H-covered Si(001)-2×1, strained by −3.0% in its plane, neutral C atom on Si's site, 2.22 nm² cell | HSE06-D3(BJ)//r²SCAN+rVV10 (remark: r2SCAN+rVV10 missed its lab check) | ΔE(9→top), negative when favorable -0.82 eV | energy of the atom in the second layer relative to the ninth layer -0.57 eV | ΔE(9→3) between dimer rows, negative when favorable 0.31 eV | E_seg, 9th → 3rd layer, under a dimer row (negative if favorable) -0.58 eV | E_seg(9→4), inter-row site, negative = favourable 0.24 eV | E_seg(9→4), site below a dimer row, negative = favourable -0.44 eV
clean Ge(001)-(2×1), neutral Si atom on Ge's site, 1.28 nm² cell | RPBE//r²SCAN+rVV10 (remark: r2SCAN+rVV10 missed its lab check) | ΔE(9→top), negative when favorable 0.26 eV | energy of the atom in the second layer relative to the ninth layer 0.06 eV | ΔE(9→3) between dimer rows, negative when favorable 0.04 eV | E_seg, 9th → 3rd layer, under a dimer row (negative if favorable) -0.02 eV | E_seg(9→4), inter-row site, negative = favourable 0.04 eV | E_seg(9→4), site below a dimer row, negative = favourable -0.03 eV